Q: What does ωB97M-V//ωB97X-D3(BJ) give for gaseous Rh(MeCp)(C4H6) (name: (butadiene)(methylcyclopentadienyl)rhodium) (remark: not checked against measurements; the ion is at best metastable)?
A: The adiabatic electron affinity EA_ad (anion undergoes rearrangement) is -0.25 eV and the vertical detachment energy of the rearranged anion is 1.49 eV.

Task: estimate the harmonic transition-state theory on r²SCAN+rVV10//rev-vdW-DF2 result for the reaction Ru(EtCp)(dmpd)* + O* → Ru(dmpd)* + cyclo[C(CH2CH3)(O)CHCHCHCH]* on Ru(0001) (dmpd: 2,4-dimethylpentadienyl) (remark: the same calculation in rev-vdW-DF2 missed its lab check on barriers; a lower path, on which other bonds change too, may exist; only an estimate, as no saddle converged).
Answer: 300 °C reverse rate constant per site at unit coverages, log10(k/s⁻¹) -17.1

Task: estimate the r²SCAN-D4//ωB97X-D3(BJ) result for Cl atom loss from gaseous MoCl(CO)2 to form Mo(CO)2 (remark: not checked against measurements; a ground state's spin is unsure).
Answer: bond cleavage energy at 0 K 4.32 eV

Task: estimate the DFT-PBEsol result for a single Ru adatom on one layer of pseudomorphic Ir on Rh(111) (remark: functionals disagree on its spin; the added element's arrangement is assumed).
Answer: closest Ir separation at the diffusion saddle point (lowest-barrier hop) 2.35 Å, zTS − z_top(clean) for the lowest-barrier hop 1.88 Å, Bader charge at the transition state for the most favourable hop 0.27 e and adatom local spin magnetic moment, magnitude, by Hirshfeld analysis at the saddle of the minimum-barrier hop 1.54 Bohr magnetons